Simulation summary

With r²SCAN, we obtain for Sc6AuP2Se3 [C2/m] a NN Sc–P separation of 2.61 Å, a NN Sc–Se separation of 2.70 Å and a NN Sc–Au separation of 2.73 Å.

With r²SCAN+rVV10, we obtain for Rb3Sc2PaTe6 [C2/m] a NN Sc–Te separation of 2.98 Å, a NN Pa–Te separation of 3.11 Å and a NN Rb–Te separation of 3.53 Å.